Computed values

| Crystal | Symmetry | Case | Theory | Remark | Result |
|---|---|---|---|---|---|
| Ru | P6<sub>3</sub>/mmc, #194 | Mn_Ru at the (10-11) CTB | r²SCAN | not checked against measurements | E<sub>seg</sub> at the tighter in-plane site of the fault, negative for binding -0.223 eV |
| SiC | P63mc | Sc on Si's site at the single Shockley stacking fault (4,2) on (0001), 6H polytype, Zhdanov numbers counted towards the Si face, charge -1 | r²SCAN | not checked against measurements | dopant segregation energy at the site closest to the fault plane, taken from the side of the polar fault with the lower dopant energy, negative values meaning segregation is favored 0.164 eV; minimum segregation energy over sites near the planar fault, for the side of the polar fault on which the defect has the lower energy, negative if bound to the fault -0.064 eV |